First-principles data

| Compound | Space group | System | Functional | Remark | Result | measured |
|---|---|---|---|---|---|---|
| ruthenium tetraboride (RuB4) | Pnnm, No. 58 | P = 4 GPa | revPBE | - | density of states within about 0.2 eV of the Fermi energy 0.241 states/eV per atom | - |
| TaVP2 | Imm2, No. 44 | - | SCAN | doubtful | density of states within about 0.2 eV of the Fermi energy 0.216 states/eV per atom | - |
| rock-salt zirconium nitride | Fm-3m, No. 225 | - | PBEsol | - | density of states within about 0.2 eV of the Fermi energy 0.324 states/eV per atom; average Fermi velocity 10.42 10⁵ m/s; modulus of rigidity (Hill average) 157.9 GPa; modulus of elasticity (Hill average) 396.5 GPa; stiffness matrix element C11 583.5 GPa; stiffness matrix element C12 113.5 GPa | shear modulus 159 GPa (NaCl type), Young's modulus 510 GPa (fcc), C11 471 GPa (rock salt), C12 88 GPa (rock salt) |
| A15 Nb3Os | - | [001] axis strained uniaxially by +2% | PBE | - | density of states within about 0.2 eV of the Fermi energy 0.688 states/eV per atom; total energy per atom referenced to zero strain 7.320 meV atom⁻¹; uniaxial tensile stress (negative in compression) 7.026 GPa | - |
| CuSn3O4 | P4mm, No. 99 | -0.8% (001) biaxial strain | PBEsol+D3(BJ) | - | density of states within about 0.2 eV of the Fermi energy 0.207 states/eV per atom | - |
| InCuO | Cmme | at 6 GPa | PBEsol | - | density of states within about 0.2 eV of the Fermi energy 0.139 states/eV per atom | - |
| NiFe | P4/nmm, No. 129 | relaxed from P4/nmm | PBE | - | density of states within about 0.2 eV of the Fermi energy 0.888 states/eV per atom; average Fermi velocity 3.093 10⁵ m/s; degree of spin polarisation around EF -43.75 %; highest spin moment of any atom 2.528 Bohr magnetons | Fe0.5Ni0.5 (alloy, Fm-3m): ordered moment 2.6 μB (for Fe, neutron diffraction and magnetometry) |
| CoPd3Ge2Si2 | Pm, No. 6 | - | SCAN | - | density of states within about 0.2 eV of the Fermi energy 0.275 states/eV per atom | - |
| CoCuIn2 | P-6m2, No. 187 | P = 6 GPa | revPBE | - | density of states within about 0.2 eV of the Fermi energy 0.655 states/eV per atom; degree of spin polarisation around EF -25.67 %; highest spin moment of any atom 0.818 Bohr magnetons | - |
| Cr3MoN2 | Imm2, No. 44 | - | PBEsol | - | density of states within about 0.2 eV of the Fermi energy 0.720 states/eV per atom | - |
| ordered Sn0.125Si0.875 | P3m1, No. 156 | - | rev-vdW-DF2 | - | density of states within about 0.2 eV of the Fermi energy 0.095 states/eV per atom | - |
| La2RuAlO6 | Fm-3m | - | PBE | - | density of states within about 0.2 eV of the Fermi energy 0.364 states/eV per atom; degree of spin polarisation around EF -50.82 %; highest spin moment of any atom 0.604 Bohr magnetons | - |
| W4Ti | R-3m | - | LDA | - | density of states within about 0.2 eV of the Fermi energy 0.432 states/eV per atom | - |
| Hg3CdS2Te2 | P4/mmm, No. 123 | P = 1.5 GPa | rSCAN | - | density of states within about 0.2 eV of the Fermi energy 0.438 states/eV per atom | - |
| Fe2PtNi | Pmm2, No. 25 | -1.5% (010) biaxial strain | r²SCAN | - | density of states within about 0.2 eV of the Fermi energy 0.748 states/eV per atom; average Fermi velocity 3.429 10⁵ m/s; degree of spin polarisation around EF -63.78 %; highest spin moment of any atom 3.008 Bohr magnetons | - |
| L12 Fe3Ga | Pm-3m, No. 221 | [001] axis strained uniaxially by +3% | WC | - | density of states within about 0.2 eV of the Fermi energy 0.538 states/eV per atom; average Fermi velocity 2.648 10⁵ m/s; degree of spin polarisation around EF -10.16 %; highest spin moment of any atom 2.346 Bohr magnetons | unstrained Fe3Ga (Fm-3m): ordered moment 2.18 μB (for Fe, 298 K, site D) |